Simulation summary

- rhombohedral VGaMn$_{3}$Se$_{8}$ (R3m), (0001)-plane biaxial strain: -0.5%: r2SCAN meta-GGA (remark: doubtful) calculated band gap E$_{g}$ 0.00 eV
- tetragonal AlTa$_{3}$ (P4/mmm): DFT (PBEsol) volume 17.1 Å³/atom